First-principles data

When fluorine interstitial at the coincident-site interface joining the tetragonal polymorph of MoSi2(110) to the N-terminated TiN(111) face (1 solute per 0.71 nm², 4:9 surface unit cell match, twist angle 0.1°, TiN strain 0.9% and 0.6%) is calculated with r²SCAN (remark: not checked against measurements; an idealized interface, with no sites tried inside the TiN; the fracture surfaces are metastable), the surface segregation energy of an interstitial solute from bulk MoSi2 onto the MoSi2 fracture surface (< 0 when bound) is -6.88 eV.
We ran r²SCAN on interstitial F at the coincidence interface of tetragonal MoSi2(110) with Ti(0001) (1 solute per 0.71 nm², 4:9 surface unit cell match, twist angle 0.1°, Ti strain 2.8% and 2.5%) (remark: not checked against measurements; an idealized interface, with no sites tried inside the Ti; the conductor would break within itself first) and found that its surface segregation energy of an interstitial solute from bulk MoSi2 onto the MoSi2 fracture surface (< 0 when bound) is -6.34 eV.